DFT results

transition-state theory on r2SCAN+rVV10 (no better than guessing on published processes) run on Cu(111) (clean) vs. a-HfO2 (6.7 OH nm⁻²), initial uptake of MoO2Cl2 after the inhibitor pyridine (100 Pa; a layer with a one-molecule gap in each cell wherever it stays), precursor at 10 Pa (remark: this method missed its lab check on sticking probabilities; first steps on ideal surfaces, not a film's selectivity; one patch of a glass that a learned potential made; the limits are for a further step that takes 1 s or no time; this approach missed its lab check on selectivity) finished: lower limit of log10 of the uptake rate on Cu(111) over that on HfO2 (400 °C) = -3.3, lower limit of log10 of the uptake rate on Cu(111) over that on HfO2 (550 °C) = -5.7, upper limit of log10 of the uptake rate on Cu(111) over that on HfO2 (400 °C) = 0.0, upper limit of log10 of the uptake rate on Cu(111) over that on HfO2 (550 °C) = 0.0